r²SCAN gives GdCsO2 in P6_3/mmc a calculated minimum direct energy gap of 3.23 eV.
HSE06 gives K2LaNbO6 in P-42_1m a calculated minimum direct energy gap of 5.11 eV.
r2SCAN+rVV10 predicts that AlOCl in Pmmn has a calculated minimum direct energy gap of 6.90 eV.
HSE06 predicts that chalcopyrite BeSiAs2 has a calculated minimum direct energy gap of 1.66 eV.